{"formula": "SrCaAgSb", "sg": "F-43m", "xc": "DFT-PBEsol", "remark": "without LO-TO splitting", "maximum zone-center phonon frequency (no LO-TO splitting) [cm-1]": 151}
{"formula": "rhombohedral Bi2Ge2S2Te3", "sg": "R3m", "xc": "rVV10", "Voigt–Reuss–Hill shear modulus [GPa]": 15.08, "modulus of elasticity (Hill average) [GPa]": 39.41, "C11 [GPa]": 62.81, "C12 [GPa]": 29.88, "C13 [GPa]": 23.83}